| Compound | Space group | System | Theory | Remark | Result |
|---|---|---|---|---|---|
| amorphous In-Ga oxide (In:Ga = 1:1) | - | O atom (bonded to 1 In and 2 Ga; 2.36 Å from the defect) at an O vacancy (charge +2; the missing O was bonded to 1 In and 2 Ga; nearest metals Ga at 1.9 Å, Ga at 2.1 Å, In at 2.4 Å, In at 3.4 Å and In at 3.6 Å) | LAK on r2SCAN geometries | such values missed their lab check; a learned potential made the glass | ¹⁷O QCC (C_Q) 5.66 MHz |
| a 2-atom Co cluster on bare CoSi2(111), ending in a Si-Co-Si trilayer | - | lowest form found, unreacted with the surface | r2SCAN+rVV10 | this method missed its lab check; the flat form isn't level; the reference is hcp Co, though this method puts fcc lower | per-atom energy with the bulk metal as zero 0.19 eV |
| diamond cubic Si | - | platinum-selenium pair (Pt(Si)–Se(Si)), charge 0, spin 1, about C3v symmetry, nucleus: Si with 4 Si at 2.36 Å, 5.94 Å from the atom with the most spin, mean of 6 alike | DD-PBE0 on HSE06 geometries | the ground state is unsure; sensitive to the k-mesh; rough, as it's sensitive to the k-mesh; the isotropic part lacks core polarization | isotropic hyperfine constant a(²⁹Si) -19.7 MHz; anisotropic HF interaction constant b for ²⁹Si (defined by A∥ = a + 2b) -2.18 MHz |
| amorphous ZrO2 on amorphous Al2O3 | - | O atom (bonded to 3 Zr at 2.06 to 2.29 Å; 3.2 Å from the defect's centre; 5.8 Å into the amorphous ZrO2 from the other interface) at an O vacancy (charge +1; spin moment 1 μB; 5.7 Å into the amorphous ZrO2 from the interface) in a stack | PBEsol ΔSCF on HSE06 geometries | atoms' shifts narrowly missed their lab check; one small model of the interface | O 1s initial-state shift with respect to the average binding energy in the interior of the amorphous ZrO2 without the defect 0.07 eV; O 1s CLS, screening part (ref. mean line inside defect-free a-ZrO2) -0.13 eV |
| wurtzite GaN | P63mc | Mg on Ga's site next to a vacancy of Ga, net spin 3 μB at charge -1 and 2 μB at charge -2 | HISS | the spin is unsure; the pair isn't bound at some charges | ΔQ (-1/-2) 1.82 amu^½ Å; largest single-atom relaxation between charge states -1 and -2 0.12 Å |
| surface reaction SiH2Cl2* → SiHCl2* + H* over PtSi(011), Si-terminated, axes b < a < c, with a preadsorbed Pt density of 17.7 per nm² | - | supercell area of 1.58 nm² | RPBE//rev-vdW-DF2 | it binds differently on the clean surface | change in transition-state energy from the clean surface, with both energies relative to the gas -0.23 eV |
| decomposition of CH3N(CH)CH3* to N(CH3)2* + CH* on D0₂₃-structured (I4/mmm) ZrAl3(110) with Al termination | - | - | harmonic transition-state theory on r2SCAN+rVV10//rev-vdW-DF2 | the same calculation in rev-vdW-DF2 missed its lab check on barriers | decadic logarithm of the forward rate coefficient in s⁻¹ at 200 °C 5.6; decadic logarithm of the forward rate coefficient in s⁻¹ at 300 °C 7.0; decadic logarithm of the forward rate coefficient in s⁻¹ at 400 °C 8.0; log10 of the site-normalized backward rate constant in s⁻¹ at unit coverages, 300 °C -7.6 |
| V_O near the a-Al2O3/a-SiO2 interface | - | 6.1 Å into the amorphous SiO2 from interface 1, total charge 0, reaction: among the atoms of Si-Si + HF, a step that breaks F-H and forms Si-H and Si-F | r2SCAN | one path at one site in one model; may include a change elsewhere in the stack; the reactants have a lower arrangement; not checked against measurements | energy of the reaction-path starting point relative to the neutral site and HF at infinite separation -0.22 eV |
| isolated slab with 8 metal-atom layers built from bulk P42/nmc Hf0.5Zr0.5O2 in the (001) orientation | - | indexed with a = 3.6 Å, b = 3.6 Å, c = 5.2 Å, alternating Hf/Zr layers, coverage of 2 H2O per 26 Å² surface cell on each side | one-shot HSE06 on r2SCAN+rVV10 orbitals and geometries | this method missed its lab check; it may have no barrier to the lower form; sensitive to the arrangement of H; only metastable; the k-mesh can miss a band edge | bulk-referenced IP of the surface with the higher vacuum energy 6.94 eV; ionisation energy from the bulk band edge (face with the lower vacuum level) 6.12 eV |
| hydroxylated α-Al2O3 (0001) with a bridging OH density of 15.3 nm⁻² | - | reaction O-H* + Ti(C5Me5)(OMe)3 → O-Ti(C5Me5)(OMe)2* + MeOH (first ligand exchange), cell area 1.37 nm² | r2SCAN+rVV10 | not checked against measurements; other bonds change too | ΔE_rxn (separated reactants → separated products) 0.00 eV; reaction energy from isolated reactants to adsorbed products (before desorption) -0.78 eV; gaseous product desorption energy 0.79 eV |
| cubic Y2O3 | Ia-3 | F on O's site next to Hf on Y's site, in its lowest form at each charge | HSE06 | not checked against measurements | ΔE^f (q = 0, hydrostatic, ΔV/V0 = -1.5%) -33 meV; ΔE^f (q = 0, hydrostatic, ΔV/V0 = +1.5%) 30 meV; change in defect formation energy at -2% biaxial strain in the (001) plane, most favorable orientation, charge state 0 -54 meV; change in defect formation energy at +2% biaxial strain in the (001) plane, most favorable orientation, charge state 0 7 meV; ΔE_form (-1% strain, uniaxial stress ∥ [110], q = 0, most stable orientation) -32 meV; ΔE_form (+1% strain, uniaxial stress ∥ [110], q = 0, most stable orientation) -7 meV |
| pristine tantalum (110) substrate | - | O atom (bonded to H and C, and to 2 Ta of the surface) of intact adsorbed hexafluoroacetylacetone (enol), 0.81 nm⁻² coverage | r2SCAN+rVV10 | - | bonded O–H distance 0.98 Å; bonded O–C distance 1.47 Å; shortest adsorbate–surface O–Ta distance 2.30 Å; maximum O–Ta bond distance to the substrate 2.44 Å; vertical distance above the highest heavy atom of the adsorbate-free surface 1.9 Å |
| C on Ga's site with added H near the interface of Si3N4 on the polar faces of GaN | - | d = 3.7 Å into GaN, interface 1: Ga-polar GaN(0001)/Si3N4 | r2SCAN | one site in one model; the passivant doesn't stay bonded at the defect; not checked against measurements | binding energy Eb referenced to an isolated H atom, positive for a bound state, with the defect charge unchanged at +2 4.23 eV; binding energy Eb referenced to an isolated H atom, positive for a bound state, with the defect charge unchanged at +1 2.96 eV; H binding energy Eb (free-atom reference, EF at the GaN VBM, positive = bound) 4.23 eV; hydrogen binding energy referenced to the isolated atom (Fermi energy at the center of the GaN bandgap, positive if favorable) 3.37 eV |
| NbB2 | P6/mmm, No. 191 | interstitial chlorine atom (Cl(i)), alternative low-energy site, Cl coordinated by 2 B, 1.11 Å from the nearest ideal B position | RPBE on rescaled r2SCAN geometries | not checked against measurements; the real crystal is probably full of vacancies, unlike this ideal one; the small cell strains the interstitial, raising its energy | ZPE-uncorrected site energy measured from the r2SCAN-preferred chlorine site (1-fold coordinated by boron) 0.27 eV |
| bare Cu2O (111) substrate | - | reacted SiHMe3 (split into C3H9Si (on O) and OH (with O from the slab, with no bond to the surface)), 0.81 nm⁻² coverage | r2SCAN on r2SCAN+rVV10 geometries | another termination may be more stable; the surface is metastable, as it has a lower form; includes a rearrangement of the slab; other products may be lower | ΔVL on adsorption with respect to the adsorbate-free substrate -0.85 eV |
| amorphous Ga2O3 | - | O atom (bonded to 3 Ga; 3.49 Å from the defect) at an O vacancy holding one H (charge +1; as H on metal; the missing O was bonded to 3 Ga; nearest metals Ga at 1.6 Å, Ga at 2.8 Å, Ga at 3.0 Å, Ga at 3.1 Å and Ga at 3.3 Å) | HSE06 on r2SCAN geometries | such values missed their lab check; a learned potential made the glass | ¹⁷O QCC (C_Q) 4.69 MHz |
| hexagonal La2O3 | - | fluorine-hafnium pair (F(O)–Hf(La)), charge -1, spin 1/2, on the O site with 6 La at a mean 2.73 Å, about C1 symmetry, nucleus: La with 7 O at 2.39 to 2.99 Å, 3.75 Å from the atom with the most spin | r2SCAN on HSE06 geometries | the cell is far too small for this state | net unpaired spin inside the atomic Voronoi polyhedron 0.114 electrons |
| β-Si3N4(0001) with NH2 and NH coverages of 6.0 and 6.0 nm⁻² | - | band of the antisymmetric Si-N stretch of NH bonded to two Si (one mode per cell) at the reacting site before the step Mo(CO)6 → Mo(CO)5* + CO, 1.5 nm² surface cell | PBEsol | not checked against measurements; less sure, as it couples to atoms that were held | absolute IR intensity A per cell (E-field perpendicular to the surface) 3.2 km/mol |
| single Ti atom adsorbed on Ag(111) at a biaxial strain of −1.5% | - | - | r2SCAN+rVV10 | - | minimum adatom–Ag distance in the ground-state adsorption geometry 2.73 Å; height above the topmost atom of the clean surface at the most stable adsorption site 2.10 Å; net atomic charge from Bader analysis at the most stable site 0.83 e; adatom spin moment magnitude (Hirshfeld) at the preferred adsorption site 2.46 Bohr magnetons; E_hcp − E_fcc -0.003 eV |
| amorphous InGaZnO4 of low density (5.53 g/cm³) | - | O atom (neighbours Ga at 1.79 Å (which has 4 O), Ga at 1.85 Å (5 O), Zn at 1.98 Å (4 O)), defect-free, quenched sample 8, 1 eV broadening, energy scale calibrated to ZnO's measured peak | LAK with a full core hole on r2SCAN geometries | such values missed their lab check; a learned potential made the glass | X-ray absorption onset E_onset at the O K edge (0.25 Mb criterion) 532.67 eV; centroid energy of the O K-edge absorption spectrum between 528 and 548 eV 538.78 eV; energy of the 1st of 4 peaks in the oxygen K-edge X-ray absorption spectrum 534.6 eV; O K-edge NEXAFS peak energy (2nd peak out of 4) 535.9 eV; energy of the 3rd of 4 absorption maxima at the oxygen K edge 537.2 eV; energy position of peak 4 of 4 in the O K-edge X-ray absorption near-edge structure 544.1 eV |
| amorphous ternary oxide containing indium and gallium in a mole ratio of 1 to 2 | - | O atom (neighbours Ga at 1.86 Å (which has 4 O), Ga at 1.87 Å (4 O), In at 2.29 Å (5 O)), defect-free, melt-quenched sample 5, broadened by 1 eV, energy scale aligned to the experimental peak of ZnO | r2SCAN with a full core hole | not checked against measurements; a learned potential made the glass | oxygen K-edge photoabsorption cross section at peak 1 of 3 1.23 Mb; O K-edge XAS peak cross-section (peak 2 of 3) 0.73 Mb; O K-edge XANES peak cross-section (peak 3 of 3) 0.74 Mb |
| Mg+V co-substituted rocksalt AlN (cation-site fractions: 8.33% Mg, 4.17% V) | - | fully relaxed Al42Mg4V2N48 supercell, one special quasi-random structure | r2SCAN+rVV10 | this method missed its lab check | energy relative to the wurtzite phase 260.8 meV per formula unit |
| Pd2Si | P-62m, No. 189 | germanium diffusion by exchange with a vacancy, substitutional on the Pd site, paired with V_Pd | r2SCAN | - | Bader charge of Ge in the lowest-energy configuration 0.22 e; μ(Ge) in the lowest-energy state 0 Bohr magnetons; relaxation volume in the lowest-energy state 4.4 Å^3; minimum Ge-Pd distance in the ground state 2.48 Å; minimum Ge-Si distance in the ground state 2.66 Å |
| monoclinic ZrO2 | P2_1/c, No. 14 | chlorine-magnesium pair (Cl(O)–Mg(Zr)), S = 1/2 center of charge 0 and roughly C1 symmetry, on the O site coordinated by 3 Zr at 2.09 Å on average | HSE06 | this charge is never the stable one | spin population summed over all Cl atoms 0.10 electrons; spin population summed over all Mg atoms 0.00 electrons; spin population summed over all O atoms 0.92 electrons; spin population summed over all Zr atoms -0.02 electrons |